First-principles data

ordered Hf0.5Zr0.5O2 (space group Pm) by HSEsol (remark: doubtful) => harmonic mean of the directional hole effective masses 2.685 m₀